When MgScCu$_{2}$ in Fm$\bar{3}$m, No. 225 (-1% biaxial strain in the (111) plane) is calculated with r2SCAN meta-GGA, the lowest optical phonon frequency at Γ (imaginary shown as negative) is 95.02 cm^-1.

We ran r2SCAN+D3(BJ) on TiSnS$_{2}$Se$_{2}$ in P$\bar{3}$m1, No. 164 and found that its lowest optical phonon frequency at Γ (imaginary shown as negative) is 24.51 cm^-1.

We ran DFT (PBEsol) on RbCd$_{4}$P$_{2}$As in R$\bar{3}$m, No. 166 (+1.5% biaxial strain in the (0001) plane, other dimensions held) and found that its lowest optical phonon frequency at Γ (imaginary shown as negative) is 33.92 cm^-1.

We ran PET-OMAD-S+D3(BJ) (machine-learned potential) on BSeCl in Amm2, No. 38 (-1% uniaxial strain along [010]) (remark: doubtful: it relaxed to a cell whose proportions differ from the given one's by over 8%) and found that its lowest optical phonon frequency at Γ (imaginary shown as negative) is 75.68 cm^-1.

When ordered AgGa$_{1.5}$Al$_{1.5}$ in R32, No. 155 is calculated with HSE06 hybrid DFT, the lowest optical phonon frequency at Γ (imaginary shown as negative) is 53.02 cm^-1.

We ran PET-OMat-S (machine-learned potential) on V2Mn in I4/mmm and found that its lowest optical phonon frequency at Γ (imaginary shown as negative) is 225.7 cm^-1.

When SrMgYWO$_{6}$ in Cm, No. 8 is calculated with MACE-MPA-0 (machine-learned potential), the lowest optical phonon frequency at Γ (imaginary shown as negative) is 99.69 cm^-1.

When Ta$_{4}$Cr in R$\bar{3}$m, No. 166 is calculated with MACE-MPA-0 (machine-learned potential), the lowest optical phonon frequency at Γ (imaginary shown as negative) is 109.5 cm^-1.